First-principles data

## Sr2HfS4 [Pbam]
r²SCAN+rVV10 results
valence-band separation E_v1 − E_v2: 0.28 eV

## TlK₅F₆ [No. 12]
DFT (r2SCAN) results
valence-band separation E_v1 − E_v2: 1.50 eV

## ThRaN₂ [No. 194]
DFT (r2SCAN) results
valence-band separation E_v1 − E_v2: 0.44 eV

## WLa₂O₆ [No. 13]
DFT (r2SCAN) results
valence-band separation E_v1 − E_v2: 0.00 eV

## Cr₂K₃RbO₈ [No. 164]
DFT (r2SCAN) results
valence-band separation E_v1 − E_v2: 0.00 eV

## WSiO5 [C2/c]
DFT (r2SCAN) results
valence-band separation E_v1 − E_v2: 0.18 eV

## Ga₂ZnTe₂S₂ [No. 1]
r²SCAN+rVV10 results
valence-band separation E_v1 − E_v2: 0.25 eV

## BaZnB2O5 [C2]
DFT (r2SCAN) results
valence-band separation E_v1 − E_v2: 0.66 eV

## FeAsSe [No. 4]
DFT (r2SCAN) results
valence-band separation E_v1 − E_v2: 0.00 eV

## C3H12BiCl3N6S3 [Cc]
r²SCAN+rVV10 results
valence-band separation E_v1 − E_v2: 0.00 eV

## C₃₄H₂₀N₂O₈ [No. 2]
r²SCAN+rVV10 results
valence-band separation E_v1 − E_v2: 1.39 eV

## Nb2O5 [C2]
DFT (r2SCAN) results
valence-band separation E_v1 − E_v2: 0.94 eV

## Dion–Jacobson Nb₂PrRbO₇ [No. 74]
DFT (r2SCAN) results
valence-band separation E_v1 − E_v2: 0.00 eV

## Mo₂LiK₃O₈ [No. 164]
DFT (r2SCAN) results
valence-band separation E_v1 − E_v2: 0.02 eV

## Pb2CdUS6 [R3]
r²SCAN+rVV10 results
valence-band separation E_v1 − E_v2: 0.14 eV

## C₉H₁₀O₃ [No. 4]
r²SCAN+rVV10 results
valence-band separation E_v1 − E_v2: 0.03 eV

## AgF [P63/mmc]
DFT (r2SCAN) results
valence-band separation E_v1 − E_v2: 0.02 eV

## CsIn(HPO4)2 [P-1]
DFT (r2SCAN) results
valence-band separation E_v1 − E_v2: 0.00 eV

## InTmCaCl₆ [No. 163]
r²SCAN+rVV10 results
valence-band separation E_v1 − E_v2: 0.37 eV

## Ca₆Si₂O [No. 14]
DFT (r2SCAN) results
valence-band separation E_v1 − E_v2: 0.00 eV

## Al₂ZnSiO₆ [No. 15]
DFT (r2SCAN) results
valence-band separation E_v1 − E_v2: 0.00 eV

## C₁₆H₁₂ [No. 14]
r²SCAN+rVV10 results
valence-band separation E_v1 − E_v2: 0.00 eV

## PmTlGeBr₆ [No. 149]
r²SCAN+rVV10 results
valence-band separation E_v1 − E_v2: 1.04 eV

## C₇H₄Cl₄FGaO [No. 11]
r²SCAN+rVV10 results
valence-band separation E_v1 − E_v2: 0.10 eV

## K5CuPoO2 [P4/mmm]
r²SCAN+rVV10 results
valence-band separation E_v1 − E_v2: 0.00 eV

## SnGeO₄ [No. 65]
DFT (r2SCAN) results
valence-band separation E_v1 − E_v2: 0.62 eV

## TaAlSr₄O₈ [No. 65]
DFT (r2SCAN) results
valence-band separation E_v1 − E_v2: 0.06 eV

## CsCaScBr6 [P312]
r²SCAN+rVV10 results
valence-band separation E_v1 − E_v2: 0.00 eV

## Nd2Hf2O5S2 [I4/mmm]
DFT (r2SCAN) results
valence-band separation E_v1 − E_v2: 0.00 eV

## thallium indium disulfide [No. 166]
DFT (r2SCAN) results
valence-band separation E_v1 − E_v2: 0.94 eV

## Li₂Rb₂GeO₄ [No. 2]
DFT (r2SCAN) results
valence-band separation E_v1 − E_v2: 0.01 eV

## BiBaAtO₆ [No. 149]
DFT (r2SCAN) results
valence-band separation E_v1 − E_v2: 0.95 eV